{"compound": "beta′-Mg9Si5", "method": "HSE06", "calculated smallest valence-to-conduction band separation at the same k-point [eV]": 0.45}
{"compound": "TaV5C4", "space_group": "C2/m", "method": "r2SCAN", "average volume per atom [Å³ per atom]": 10.8}
{"compound": "ZrSn2O6", "space_group": "C2/m", "method": "r2SCAN", "bulk modulus B [GPa]": 142}
{"compound": "Y3InRh4O12", "space_group": "R3", "method": "r2SCAN", "average volume per atom [Å³ per atom]": 11.8}
{"compound": "(211)-oriented HfBeGa2 surface", "space_group": "P4/mmm", "method": "PBEsol", "vacuum work function [eV]": 4.18}
{"compound": "Zn2PI", "space_group": "I-42d", "method": "r2SCAN+rVV10", "bulk modulus B [GPa]": 47}
{"compound": "KNaSb2O6", "space_group": "R-3", "method": "r2SCAN", "average volume per atom [Å³ per atom]": 14.2}
{"compound": "Lu3ZrN4", "space_group": "Pm-3m", "method": "r2SCAN", "ΔH_f [eV/atom]": -2.05}
{"compound": "SiS2F12", "space_group": "Pnnm", "method": "HSE06+D3", "calculated E_g [eV]": 7.57}
{"compound": "(113)-oriented Fe8NiRh3 surface", "space_group": "P4/mmm", "method": "r2SCAN", "vacuum work function [eV]": 4.75}
{"compound": "(NO)(BF4)", "space_group": "Pnma", "method": "HSE06+D3", "ΔH_f [eV/atom]": -1.99}
{"compound": "MgCoGa2", "space_group": "I4/mmm", "method": "r2SCAN+rVV10", "remark": "the magnetic order is undecided", "total magnetic moment per atom [Bohr magnetons per atom]": 0.00}
{"compound": "LuMgCrO4", "space_group": "Imma", "method": "r2SCAN", "mass per unit volume [g/cm3]": 6.30, "formation energy ΔE_cp relative to the most competing phases [meV/atom]": 119, "energy of cohesion [eV/atom]": 5.99}
{"compound": "CsNiF3", "space_group": "Pm-3m", "experiment": "CsNiF3 (phase not stated): saturation moment per atom = 0.12 μB (4.2 K, not the form ordering near 2.7 K)", "method": "HSE06", "total magnetic moment per atom [Bohr magnetons per atom]": 0.00}
{"compound": "CdGa3SnP5", "space_group": "P1", "system": "(101) surface", "method": "r2SCAN+rVV10", "surface energy γ [J/m2]": 0.99}
{"compound": "Li3B5O8(OH)2", "space_group": "P41212", "method": "Boltzmann equation in r2SCAN", "ratio of coherence conductivity κ_c to total lattice thermal conductivity κ_L at 300 K (BTE with the r2SCAN functional) [%]": 24.00, "r2SCAN BTE mode-averaged phonon linewidth normalized by frequency at 300 K [%]": 3.00}